Crystal	Symmetry	Theory	Remark	Result
Hf3Ru3SiP2	P-62m, #189	r²SCAN	metallic, and in good metals electrons carry most of the heat	ratio of bulk to shear moduli (K/G) 2.00; longitudinal wave speed c_L 5.80 km/s; transverse speed of sound 3.17 km/s; average sound velocity 3.54 km/s; Debye temp. 427 K; minimal lattice thermal conductivity (k_min) 1.1 W m⁻¹ K⁻¹
Y6PtAg5	Cmmm	r²SCAN	-	shear modulus of elasticity 30.3 GPa; elastic modulus 80.6 GPa; ν 0.33; volumetric mass density 7.54 g cm⁻³; bulk modulus under hydrostatic loading 78.7 GPa; A_U 0.06
Li2CuMgF6	P1	r²SCAN shifted to the HSE06 gap	-	photon energy hν at the 1 per micron onset of direct absorption 4.89 eV; computed onset–gap separation (E_onset − E_gap) 0.03 eV; photon energy hν at the 10 per micron onset of direct absorption 7.78 eV; direct contribution to the absorption coefficient at 589 nm 0.00 per μm; theoretical maximum power conversion efficiency of a 0.5 μm thick solar cell from direct absorption 0.0 %
CuMnHfS4	Imma, #74	r²SCAN	-	modulus of the Mn atomic spin moment with SO coupling 3.77 Bohr magnetons
C12H9BrN2O2S	P-1, #2	r²SCAN+rVV10	-	hole effective mass at 7° from [01−1] 1.7 m_0; hole effective mass at 7° from [011] 3.5 m_0; hole mass 3° off the bc-plane normal 28 m_0
Fe15ZnAl4	P4/mmm	r²SCAN	-	magnetization 1.77 T; spin polarization at the Fermi level -53 %
Ca2V3O8	P63, #173	r²SCAN+U	-	pressure coefficient of the band gap dE_g/dP -5.1 meV/GPa; computed hydrostatic deformation potential of the gap (dE_g/dlnV) 0.62 eV; computed derivative of the smallest direct gap with respect to ln V 0.69 eV; volume dependence of the magnetic moment, ∂ln m/∂ln V 0.40; bulk modulus under hydrostatic loading 123 GPa
LiY3GeS7	P63, #173	r²SCAN + spin-orbit coupling	-	spin splitting of the valence band 58 meV; linear-in-k valence-band spin-splitting parameter 0.39 eV Å; conduction-electron spin splitting 2 meV